First-principles data

When an H atom (neighbours Zn at 1.74 Å (which has 3 O), In at 1.83 Å (4 O); nearest O at 2.73 and 2.77 Å) at an O vacancy holding one H (charge +1; as H on metal; the missing O was bonded to 3 In and 1 Zn; nearest metals Zn at 1.9 Å, In at 2.0 Å, In at 2.4 Å, In at 2.4 Å and Ga at 3.5 Å) in InGaZnO4 (amorphous) is calculated with LAK on r2SCAN geometries (remark: such values missed their lab check, which had only other elements; a learned potential made the glass), the quadrupole coupling C_Q of ²H is 0.052 MHz and the field-gradient asymmetry η is 0.58.